Computed values

Experimentally, Ti2O3 (R-3c) has a shear modulus of 94.5 GPa. At the r²SCAN+U level, Ti2O3 (titanium oxide) [Fddd] shows a modulus of elasticity in shear of 89 GPa and a modulus of elasticity in tension of 224 GPa.
At the r²SCAN level, YTiRuO6 (yttrium titanium ruthenium oxide) [P1] shows a modulus of elasticity in shear of 69 GPa and a modulus of elasticity in tension of 177 GPa.
At the r²SCAN level, La2BiV2O8(PO4) [C2/c] shows a modulus of elasticity in shear of 39 GPa and a modulus of elasticity in tension of 105 GPa.
At the r²SCAN level, MgTi2TaN4 (magnesium titanium tantalum nitride) [P4/mmm] shows a modulus of elasticity in shear of 204 GPa and a modulus of elasticity in tension of 495 GPa.
At the r²SCAN level, Ca2Ta2O7 [Fd-3m] shows a modulus of elasticity in shear of 108 GPa and a modulus of elasticity in tension of 266 GPa.
At the r²SCAN+U level, HoRhO3 (holmium rhodium oxide) [P21/m] shows a modulus of elasticity in shear of 43 GPa and a modulus of elasticity in tension of 119 GPa.
According to r²SCAN, Th3PaC4 (thorium protactinium carbide) [R-3m] has a modulus of elasticity in shear of 74 GPa and a modulus of elasticity in tension of 191 GPa.
At the r²SCAN level, MgNi [Pm-3m] shows a modulus of elasticity in shear of 52 GPa and a modulus of elasticity in tension of 132 GPa.